RPBE ΔSCF on r2SCAN+rVV10 geometries run on bare (100) face of TiN, surface Ti atom (bonded to 5 N, and to O of the adsorbate; 0.1 Å below the adsorbate-free surface's top heavy atom) beside intact adsorbed EtOH, coverage = 0.86/nm2 (remark: its lab check passed, but had no case like this; its calibration, in a metal, may not carry over) finished: core-level Ti 2p3/2 binding energy (from the Fermi level, calibrated to one measured line) = 454.88 eV
PBEsol ΔSCF on r2SCAN+rVV10 geometries run on bare, unpassivated (001) surface of the C54 polymorph of TiSi2, surface Ti atom (bonded to 7 Si, and to N of the adsorbate; 0.2 Å above the adsorbate-free surface's top heavy atom) beside intact adsorbed SiMe3(NMe2), coverage = 0.64/nm2 (remark: its lab check passed, but had no case like this; the thin slab distorts; the surface is metastable, as it has a lower form; its calibration, in a metal, may not carry over; a bond of the surface opens) finished: core-level Ti 2p3/2 binding energy (from the Fermi level, calibrated to one measured line) = 454.09 eV